First-principles data

Calculations on WMoIrCo [Pmmm] (lattice fixed to that of WMoIrPt) with LDA yield a density of states within about 0.2 eV of the Fermi level of 0.695 states/eV per atom, a mean Fermi velocity of 4.997 10⁵ m/s and a largest spin moment on one atom of 0.000 μB.
With r²SCAN+D3(BJ), we obtain for fcc Cu a density of states within about 0.2 eV of the Fermi level of 0.281 states/eV per atom, a mean Fermi velocity of 11.48 10⁵ m/s, a Drude plasma energy (mean over directions) of 9.373 eV and a resistivity times mean free path, ρλ (mean over directions) of 6.464 10⁻¹⁶ Ω m². When Cu (Fm-3m) is measured, the plasma energy is 8.88 eV (Drude fit to measured dielectric function).
Calculations on Fe₇Pd [Im3̄m] with LAK yield a density of states within about 0.2 eV of the Fermi level of 0.621 states/eV per atom, a spin polarisation near the Fermi level of -63.99 % and a largest spin moment on one atom of 3.072 μB.
With r²SCAN+rVV10, we obtain for ScCoAl5 [P4/mmm] a density of states within about 0.2 eV of the Fermi level of 0.297 states/eV per atom.
Calculations on MgC₂ [P6/mmm] (lattice fixed to that of MgB₂) with PBEsol+SOC yield a density of states within about 0.2 eV of the Fermi level of 0.424 states/eV per atom and a mean Fermi velocity of 7.600 10⁵ m/s.
Calculations on orthorhombic OsB2 [Pmmn] (at 1.5 GPa) with revTPSS yield a density of states within about 0.2 eV of the Fermi level of 0.200 states/eV per atom.
Calculations on RhAu [I4₁/amd] with HISS yield a density of states within about 0.2 eV of the Fermi level of 0.341 states/eV per atom, a spin polarisation near the Fermi level of -38.55 % and a largest spin moment on one atom of 1.407 μB.
Calculations on L12 TiAl₃ (under biaxial strain of +0.5% in the (001) plane) with r2SCAN yield a density of states within about 0.2 eV of the Fermi level of 0.555 states/eV per atom, a mean Fermi velocity of 5.383 10⁵ m/s, an energy relative to the unstrained cell of 0.594 meV/atom and a mean in-plane stress, positive in tension of 1.178 GPa.
Calculations on Au₂SnInSb [P3m1] with SG4 yield a density of states within about 0.2 eV of the Fermi level of 0.430 states/eV per atom.
With HSE06, we obtain for Mo₃Ni [Pm3̄n] a density of states within about 0.2 eV of the Fermi level of 0.759 states/eV per atom, a shear modulus (Hill average) of 114.3 GPa, a Young's modulus (Hill average) of 301.4 GPa, an elastic constant C11 of 524.4 GPa, an elastic constant C12 of 151.6 GPa and an elastic constant C44 of 81.54 GPa.
Calculations on Sc3Sb2Se [Immm] with PBEsol yield a density of states within about 0.2 eV of the Fermi level of 0.373 states/eV per atom, a shear modulus (Hill average) of 44.10 GPa, a Young's modulus (Hill average) of 111.0 GPa, a Poisson's ratio (Hill average) of 0.259, a longitudinal speed of sound in a polycrystal of 4.945 km/s and a transverse speed of sound in a polycrystal of 2.821 km/s.
Calculations on ScZrAl₄ [F4̄3m] with MS1 yield a density of states within about 0.2 eV of the Fermi level of 0.378 states/eV per atom.